Ba2SrPbHf4O12 [I4/mmm], -1.6% uniaxial strain along [100] by r2SCAN -> energy relative to the unstrained cell 3.006 meV/atom, uniaxial stress, positive in tension -4.202 GPa
ZnIn2S4, sheet, -1.5% uniaxial strain along a shortest lattice vector by PET-OMat-S (machine-learned potential) -> energy relative to the unstrained cell 1.190 meV/atom, uniaxial stress, positive in tension -1.367 N/m
Cu$_2$Co [#139], -1% (110) biaxial strain by MEAM (force field) -> energy relative to the unstrained cell 1.444 meV/atom, mean in-plane stress, positive in tension -1.849 GPa
platinum(II) sulfide [#131], under +3.6% shear between [110] and [001] by PBEsol -> energy relative to the unstrained cell 2.099 meV/atom, shear stress 1.028 GPa